Mo (Im-3m), step running along the [1-10] direction on the (110) facet, no reconstruction, monolayer-high, from the (7 7 -2) vicinal surface with 10.9 Å wide terraces | RPBE on rescaled PBEsol geometries (remark: the same calculation in r2SCAN+rVV10 missed its lab check) | step energy per repeat unit along the edge 714 meV | step formation energy β per unit length 159.1 meV/Å
one Pd atom on substrate-free monolayer 1H-MoTe2 with an isolated O_Te point defect in the top Te sublayer | r2SCAN+rVV10 (remark: this method missed its lab check) | binding energy at the most stable site, relative to the free atom (positive = bound) 2.86 eV | energy of the transition state for crossing the sheet, with the free atom as zero -1.37 eV | lowest-energy-site energy with respect to bulk palladium 1.58 eV | energy relative to bulk Pd at the transition state for passing through 3.07 eV | most favourable site energy, adatom on the perfect sheet taken as zero 0.01 eV | energy relative to an adatom on the pristine sheet at the transition state for passing through 1.50 eV